When the elementary step AlH2(CH3)* → AlH2* + CH3* on θ-CuAl2(001) with Al termination is calculated with harmonic transition-state theory on rev-vdW-DF2 (remark: this method missed its lab check on barriers), the log10 kf(200 °C) in s⁻¹ is 6.9, the log10 kf(300 °C) in s⁻¹ is 7.7, the log10 kf(400 °C) in s⁻¹ is 8.3, the log10 of the backward rate constant in site⁻¹ s⁻¹ at 300 °C and unit coverages is 9.0 and the common logarithm of the reaction probability per molecule striking the surface from the gas at 300 °C is 0.0.
We ran harmonic transition-state theory on r2SCAN+rVV10//rev-vdW-DF2 on the surface reaction SiH2F2* → SiHF2* + H* on the Si-terminated MnP-type RhSi(011) surface (axes b < a < c) (remark: the same calculation in rev-vdW-DF2 missed its lab check on barriers; the barrier may be too low, as DFT didn't follow the whole path) and found that its log10 kf(200 °C) in s⁻¹ is 12.9, its log10 kf(300 °C) in s⁻¹ is 12.9, its log10 kf(400 °C) in s⁻¹ is 12.9, its log10 of the backward rate constant in site⁻¹ s⁻¹ at 300 °C and unit coverages is 4.3 and its common logarithm of the reaction probability per molecule striking the surface from the gas at 300 °C is 0.0.
When the reaction HiPr-amd* → iPr-amd* + H* on Ni-terminated δ-Ni2Si(100) (axes b < a < c) (HiPr-amd: N,N'-diisopropylacetamidine, iPr-amd: N,N'-diisopropylacetamidinate) is calculated with harmonic transition-state theory on RPBE//rev-vdW-DF2, the log10 kf(200 °C) in s⁻¹ is 3.6, the log10 kf(300 °C) in s⁻¹ is 5.4, the log10 kf(400 °C) in s⁻¹ is 6.6, the log10 of the backward rate constant in site⁻¹ s⁻¹ at 300 °C and unit coverages is 5.6 and the common logarithm of the reaction probability per molecule striking the surface from the gas at 300 °C is -12.9.
We ran harmonic transition-state theory on optB88-vdW//rev-vdW-DF2 on the splitting of CHOH* into CH* and OH* on the Al3Ta(110) surface with aluminum as the outermost layer (remark: the same calculation in rev-vdW-DF2 missed its lab check on barriers) and found that its log10 kf(200 °C) in s⁻¹ is 13.0, its log10 kf(300 °C) in s⁻¹ is 13.1, its log10 kf(400 °C) in s⁻¹ is 13.1 and its log10 of the backward rate constant in site⁻¹ s⁻¹ at 300 °C and unit coverages is -4.0.
We ran harmonic transition-state theory on rev-vdW-DF2 on the reaction CHNC(CH3)NC* → CNC(CH3)NC* + H* on Ru(0001) (remark: this method missed its lab check on barriers) and found that its log10 kf(200 °C) in s⁻¹ is 10.2, its log10 kf(300 °C) in s⁻¹ is 10.7, its log10 kf(400 °C) in s⁻¹ is 11.0 and its log10 of the backward rate constant in site⁻¹ s⁻¹ at 300 °C and unit coverages is 6.7.
We ran harmonic transition-state theory on rev-vdW-DF2 on the reaction CNC(CH3)NCHO* → CNC(CH3)NCO* + H* on Ir(111) (remark: this method missed its lab check on barriers) and found that its log10 kf(200 °C) in s⁻¹ is 6.4, its log10 kf(300 °C) in s⁻¹ is 7.5, its log10 kf(400 °C) in s⁻¹ is 8.4 and its log10 of the backward rate constant in site⁻¹ s⁻¹ at 300 °C and unit coverages is 3.5.
We ran harmonic transition-state theory on rev-vdW-DF2 on the formation of Mo(PF3)* and PF3* from Mo(PF3)2* on (10-11)-oriented hexagonal MoSi2 with a terminating Si layer (remark: this method missed its lab check on barriers; only an estimate, as no saddle converged) and found that its log10 kf(200 °C) in s⁻¹ is -0.8, its log10 kf(300 °C) in s⁻¹ is 1.7, its log10 kf(400 °C) in s⁻¹ is 3.5 and its log10 of the backward rate constant in site⁻¹ s⁻¹ at 300 °C and unit coverages is 5.7.
When the reaction HCl* + O* → OH* + Cl* on Si-terminated NiSi2(111) is calculated with harmonic transition-state theory on rev-vdW-DF2 (remark: this method missed its lab check on barriers; the path may rise further; only an estimate, as no saddle converged), the lg(kf/s⁻¹) at 200 °C, site-normalised, unit coverages is 11.8, the lg(kf/s⁻¹) at 300 °C, site-normalised, unit coverages is 11.9, the lg(kf/s⁻¹) at 400 °C, site-normalised, unit coverages is 11.9 and the log10 of the backward rate constant in site⁻¹ s⁻¹ at 300 °C and unit coverages is -5.1.
We ran harmonic transition-state theory on RPBE//rev-vdW-DF2 on the reaction Zr(N(CH3)2)4* → Zr(CH3NCH2)(N(CH3)2)3* + H* on Si-terminated ZrSi2(021) (axes c < a < b) (remark: the reactant is unbound in this method, so this means little) and found that its log10 kf(200 °C) in s⁻¹ is -1.0, its log10 kf(300 °C) in s⁻¹ is 1.3 and its log10 kf(400 °C) in s⁻¹ is 3.0.
When the reaction MoCl4* + Al* → MoCl3* + AlCl* on Mo(110) is calculated with harmonic transition-state theory on RPBE//rev-vdW-DF2 (remark: the saddle is only one stage's, and another may be higher; DFT didn't follow the whole path), the lg(kf/s⁻¹) at 200 °C, site-normalised, unit coverages is 6.6, the lg(kf/s⁻¹) at 300 °C, site-normalised, unit coverages is 7.8, the lg(kf/s⁻¹) at 400 °C, site-normalised, unit coverages is 8.5 and the log10 of the backward rate constant in site⁻¹ s⁻¹ at 300 °C and unit coverages is 6.5.
When the reaction WH2Cp2* + H* → WH2(Cp)* + CpH* on W(110) is calculated with harmonic transition-state theory on r2SCAN+rVV10//rev-vdW-DF2 (remark: the same calculation in rev-vdW-DF2 missed its lab check on barriers; the barrier may be far too high, as the path may not begin at the reactant's lowest pose; only an estimate, as no saddle converged), the lg(kf/s⁻¹) at 200 °C, site-normalised, unit coverages is -5.1, the lg(kf/s⁻¹) at 300 °C, site-normalised, unit coverages is -2.0, the lg(kf/s⁻¹) at 400 °C, site-normalised, unit coverages is 0.2 and the log10 of the backward rate constant in site⁻¹ s⁻¹ at 300 °C and unit coverages is 0.8.
When the elementary step BH2Cl* + * → BH2* + Cl* on Rh(111) is calculated with harmonic transition-state theory on optB88-vdW//rev-vdW-DF2 (remark: the same calculation in rev-vdW-DF2 missed its lab check on barriers), the log10 kf(200 °C) in s⁻¹ is 8.4, the log10 kf(300 °C) in s⁻¹ is 9.2, the log10 kf(400 °C) in s⁻¹ is 9.7, the log10 of the backward rate constant in site⁻¹ s⁻¹ at 300 °C and unit coverages is 5.7 and the common logarithm of the reaction probability per molecule striking the surface from the gas at 300 °C is 0.0.